crystal, symmetry, system, functional, remark, γ_surf [J m⁻²]
LaCN2F, P2_1/m, "(110) face, 9.4 Å film", rev-vdW-DF2, doubtful: it includes the strain energy of another functional's geometry, 0.71
MoPtNi2, I4/mmm, "(100) face, 3.7 Å film", r2SCAN meta-GGA, -, 2.62
Au5Cu2, C2/c, "(110) surface, 8.9 Å film", EAM (force field), -, 1.54
Cd3Zn2S2Te3, Imm2, "(100) surface, 4.3 Å film", HSE06 hybrid DFT, -, 0.22
Ta2Mo3, P4/mmm, "(110) surface, 6.7 Å film", r2SCAN+SOC, doubtful: it includes the strain energy of another functional's geometry, 3.08
Ta2Ru, I4/mmm, "(001) face, 14.5 Å film", GGA-PBEsol, -, 3.78
Ir3Co, Imm2, "(100) face, 4.0 Å film", GGA-PBEsol, -, 3.26
Fe13Si2, C2/m, "(001) face, 14.0 Å film", SevenNet-l3i5 (machine-learned potential), -, 2.75
SrPtAl2Si, I4mm, "(100) face, 12.6 Å film", PET-OMAD-S (machine-learned potential), -, 1.13
SrRhCoSi2, I-4m2, "(100) face, 6.0 Å film", LDA (VWN), doubtful: it includes the strain energy of another functional's geometry, 1.72
Ti3SiO, Cmcm, "(110) face, 11.9 Å film", SevenNet-l3i5 (machine-learned potential), -, 1.65
MnFeAl2, Cmcm, "(110) face, 12.2 Å film", GGA-PBEsol, -, 2.01
ScAuAgGa, F-43m, "(110) face, 4.6 Å film", TM, doubtful: it includes the strain energy of another functional's geometry, 1.35
AgAlO2, I-42d, "(110) face, 10.5 Å film", BLYP, doubtful: it includes the strain energy of another functional's geometry, 1.09
Hf2N, Pnnm, "(010) face, 10.9 Å film", GGA-PBEsol, -, 2.76
Sc3GaN4, C2/m, "(010) face, 4.7 Å film", HSE06 hybrid DFT, -, 2.93
SrCa2Ga2, I4/mmm, "(100) face, 14.5 Å film", HSE06 hybrid DFT, doubtful: it includes the strain energy of another functional's geometry, 0.53
GaAlS3, Pnma, "(010) face, 7.1 Å film", vdW-DF2, doubtful: it includes the strain energy of another functional's geometry, 0.25
Ir2Co5, R-3m, "(11-20) face, 3.9 Å film", MACE-MPA-0 (machine-learned potential), -, 2.47
ZnAlAsS, R3m, "(11-20) surface, 9.8 Å film", GGA-PBEsol, -, 0.62
Pd3AuCu, C2/c, "(001) surface, 8.9 Å film", r2SCAN meta-GGA, -, 1.37
Ni2CuIn2, P-3m1, "(10-10) face, 3.6 Å film", SevenNet-0 (machine-learned potential), -, 1.34
TaWMo2, Immm, "(010) face, 4.5 Å film", DFT-LDA, doubtful: it includes the strain energy of another functional's geometry, 3.19
IrCoPtAl, P4mm, "(110) face, 7.8 Å film", PET-OMat-S (machine-learned potential), -, 1.97